DFT results

Crystal	Case	Functional	Ionization potential [eV]
Bi5Sb7	(010) surface slab, film thickness ca. 13 Å, Miller–Bravais indices {11-20} in the hexagonal parent, P substitution at the outermost Sb positions	PBEsol	4.62